DFT results

r2SCAN meta-GGA gives an O atom (bonded to 2 In and 1 Ga; 2.84 Å from the defect) at interstitial H (charge -1; as H on metal; nearest metals In at 1.9 Å, In at 2.1 Å, In at 2.8 Å, In at 2.8 Å and Zn at 2.9 Å) in underdense amorphous InGaZnO<sub>4</sub> of density 4.75 g/cm³ (remark: not checked against measurements; a learned potential made the glass; the structure isn't a minimum in HSE06; usually not the lowest form at this charge; without the cell's charged background, about 0.2 eV higher per unit of positive charge; with the core hole its sign may differ) an initial-state O 1s core-level shift (CLS) from the mean O binding energy in the defect-free film of -0.45 eV and an initial-state ΔBE(O 1s) vs. the same atom without the defect of -0.26 eV.